{"compound": "Hg3InGa2Te3I3", "space_group": "P31m", "method": "MACE-MPA-0+D3(BJ) (machine-learned potential)", "bulk elastic modulus [GPa]": 24}
{"compound": "Ba3HfTi2O9", "space_group": "P-3m1", "system": "neutral Ti vacancy, 30-atom cell", "method": "SOGGA11", "remark": "doubtful: the moment doesn't fit the electron count, so bands are partly filled on this k-mesh", "net spin magnetisation per cell [Bohr magnetons]": 1.86, "largest local magnetic moment (spin contribution) [Bohr magnetons]": 0.460}
{"compound": "AlPbPt6", "space_group": "P4/mmm, No. 123", "method": "mBEEF", "density of states N(E) averaged over approximately EF ± 0.4 eV [states/eV per atom]": 0.431}
{"compound": "CoTi(100) slab", "space_group": "Pnma, No. 62", "system": "slab thickness = 7.8 Å", "method": "r2SCAN meta-GGA", "work function φ [eV]": 3.4}
{"compound": "Li3Nb2VCo3Al3", "space_group": "Cc", "method": "r2SCAN meta-GGA", "bulk elastic modulus [GPa]": 137}
{"compound": "Co5Fe7Ni2", "space_group": "P4/mmm, No. 123", "system": "substitutional Pt impurity at the Fe site (Pt_Fe) (site 4 of 4), 14.3% Pt doping", "method": "WC", "density of states N(E) averaged over approximately EF ± 0.4 eV [states/eV per atom]": 0.859, "spin polarization P close to the Fermi level [%]": -59.69, "net spin magnetisation per cell [Bohr magnetons]": 27.05, "largest local magnetic moment (spin contribution) [Bohr magnetons]": 2.782}
{"compound": "CoMo2Ni", "space_group": "P4/mmm, No. 123", "system": "neutral missing Mo atom (V_Mo), relative to the pure elements, supercell of 32 atoms", "method": "PET-OMat-S (machine-learned potential)", "ΔEf [eV]": 2.1}
{"compound": "AgPSe(100) slab", "space_group": "Pnma, No. 62", "system": "slab thickness = 12.3 Å", "method": "DFT (PBEsol)", "work function φ [eV]": 4.6}